Formula  System  Method  Remark  Result
CH2/RuSi(110) (CsCl-type, Ru/Si-terminated)  -  RPBE//rev-vdW-DF2  the same calculation in rev-vdW-DF2 missed its lab check  ΔE_f [CH4(g)/H2(g) reference] 1.83 eV
CHNCH* on Si-terminated CoSi2(111)  -  r²SCAN+rVV10//rev-vdW-DF2  the same calculation in rev-vdW-DF2 missed its lab check  energy of formation from CH4(g), NH3(g) and H2(g) 3.69 eV
Mo(PF3)5 adsorbed on N-precovered Mo(110) with 4.6 N atoms per nm²  periodic surface cell of 1.75 square nanometres  rev-vdW-DF2  this method missed its lab check on clean surfaces; the layer rearranges into a higher form than its reference, and a lower one may exist; an adsorbed state may be short-lived; the search may have missed a lower arrangement of the layer  ΔE_form (ref. Mo(s), HF(g), PH3(g), H2(g)) -11.08 eV
substitutional N on the O site in amorphous In-Ga-O (In:Ga = 3:1)  O site, originally CN = 4 with r(O–Ga) = 1.89, 1.98 Å and r(O–In) = 2.15, 2.45 Å, E_C − E_F = 0, w.r.t. ½N2 and ½O2  HISS  a learned potential made the glass; not checked against measurements, and a related check on crystals missed; one site in one model  E_f (q = +1) 5.27 eV; E_f (q = -1) 3.84 eV
Ru(chd)(CO)2 adsorbed on Ru(0001)  chd: 1,3-cyclohexadiene  rev-vdW-DF2  this method missed its lab check  ΔE_form (ref. Ru(s), CH4(g), H2O(g), H2(g)) 7.03 eV
CH3CHC* on Al-terminated Al3Ta(110)  -  RPBE//rev-vdW-DF2  the same calculation in rev-vdW-DF2 missed its lab check  ΔE_f [CH4(g)/H2(g) reference] 3.83 eV
Pt(MeCp)(CH3) adsorbed on Pt(111)  -  r²SCAN+rVV10//rev-vdW-DF2  the same calculation in rev-vdW-DF2 missed its lab check  formation energy E_f with respect to solid platinum and gaseous CH4 and H2 5.96 eV
BC* on Si-terminated IrSi(011) (setting with b < a < c)  -  r²SCAN+rVV10//rev-vdW-DF2  the same calculation in rev-vdW-DF2 missed its lab check; the surface itself rearranges  energy of formation from BH3(g), CH4(g) and H2(g) 2.11 eV